a-SiO2 with an OH site density of 4.1 sites/nm², reaction Ru(chd)(CO)3 → Ru(chd)(CO)2* + CO (Ru(chd)(CO)3 = tricarbonyl(1,3-cyclohexadiene)ruthenium) at a full inhibitor layer of bis(dimethylamino)dimethylsilane (bound by SiMe2(NMe2)2 + H* → SiC4H12N* + C2H7N; 2.1 per nm²), 1.45 nm² surface unit cell, gas-phase pressure of 10 Pa
functional: transition-state theory on HSE06-D3(BJ)//r2SCAN+rVV10
remark: not checked against measurements; one patch of a glass that a learned potential made; the slab has a lower form; with estimated vibrations
log10 of the net rate per site in s⁻¹ at 150 °C, ignoring competing reactions: -20.2
log10 of the net rate per site in s⁻¹ at 250 °C, ignoring competing reactions: -16.4
log10 of the net rate per site in s⁻¹ at 350 °C, ignoring competing reactions: -13.8

amorphous Si3N4 with 4.3 NH2 and 4.3 NH per nm², reaction C4H7O2* + H2 → nPrCOOH + H* at a full inhibitor layer of butanoic acid (bound by nPrCOOH + NH2* → C4H7O2* + NH3; 4.3 per nm²), 1.16 nm² cell, gas at 10 Pa
functional: transition-state theory on rev-vdW-DF2//r2SCAN+rVV10
remark: r2SCAN+rVV10 missed its lab check on layers' densities and losses; its edge-sharing tetrahedra may be unusually reactive; one patch of a glass that a learned potential made; the loss may only thin the layer; the slab has a lower form
log10 of the net rate per site in s⁻¹ at 150 °C, ignoring competing reactions: -19.0
log10 of the net rate per site in s⁻¹ at 250 °C, ignoring competing reactions: -14.9
log10 of the net rate per site in s⁻¹ at 350 °C, ignoring competing reactions: -12.2
log10 of the net rate per site in s⁻¹ at 450 °C, ignoring competing reactions: -10.2